Task: estimate the SevenNet-0 (machine-learned potential) result for a substitutional carbon impurity at the nitrogen site (C_N) (next to 1 Ga, 2 Ge and 1 Zn) in Zn3Ga2Ge3N8 (No. 81) (on 1 of 16 sublattice sites).
Answer: substitution energy 2.19 eV

Task: estimate the PET-OMat-S (machine-learned potential) result for Ag substituting for Cu in RuIrCuAl (P4mm) (1 in 8).
Answer: substitution energy 0.79 eV

Task: estimate the optB88-vdW result for Hg substituting for In in In6GaN7 (R-3) (1 in 12) (remark: doubtful: it includes the strain energy of another functional's geometry).
Answer: substitution energy 2.78 eV

Task: estimate the PBEsol result for a substitutional lead impurity at the silver site (Pb_Ag) in AgIn (No. 191) (on 1 of 18 sublattice sites).
Answer: substitution energy 1.18 eV

Task: estimate the r2SCAN result for a substitutional cadmium impurity at the bismuth site (Cd_Bi) in Zr6BiSb (No. 200) (on 1 of 4 sublattice sites).
Answer: substitution energy 0.71 eV

Q: What does HSE06 give for a substitutional tantalum impurity at the sulfur site (Ta_S) in γ-CaSO4 (No. 181) (on 1 of 6 sublattice sites)?
A: The substitution energy is 0.11 eV.

Task: estimate the optB86b-vdW result for Be substituting for Sb (6-fold site) in Sb4Te3 (R-3m) (1 in 16) (remark: doubtful: it includes the strain energy of another functional's geometry).
Answer: substitution energy 0.21 eV

Task: estimate the r2SCAN+SOC result for a substitutional ruthenium impurity at the iridium site (Ru_Ir) in SrLaIr2Ga2 (No. 164) (on 1 of 8 sublattice sites) (remark: doubtful: it includes the strain energy of another functional's geometry).
Answer: substitution energy 1.06 eV